Computed values

[HISS] missing O atom near the interface of a GeO2 film on Ge(001), 4.8 Å from interface 1 in a-GeO2, coordinated by 2 Ge (remark: one site in one model; shallow levels aren't counted): most stable charge state over the full Ge bandgap = 0.00 e